DFT results

(010) Ta3W2Mo surface (space group Cmmm, No. 65), 6.8 Å thin film
functional: DFT-PBEsol
theoretical bandgap energy: 0.00 eV

K2TeBr6 (space group P21/c, No. 14), sulfur at the bromine position (site 2 of 3), site fraction 1/24
functional: PET-OMat-S (machine-learned potential)
substitution energy: 1.83 eV